Computed values

r2SCAN gives the Mg$_\text{Zn}$-H$_\text{i}$ associate in IGZO (space group P2/m) (Ga and Zn ordered in rows, charge +1, atom: Zn with 5 O at 1.93 to 2.26 Å, 2.2 Å from the defect) a Bader charge of Zn (ground state) of 1.33 e and a change in the Bader charge of Zn (from the perfect crystal) of 0.00 e.
r²SCAN on r²SCAN+rVV10 geometries predicts that a surface Zn atom (bonded to 4 O; 2.6 Å below the surface's top heavy atom; one of 8 alike) of hydroxylated wurtzite ZnO(10-10), with 3.0 terminal OH, 3.0 bridging OH and 3.0 H2O per nm² has a Bader charge of Zn (ground state) of 1.27 e and a Bader charge of Zn (with the core hole, counting its charge) of 1.87 e.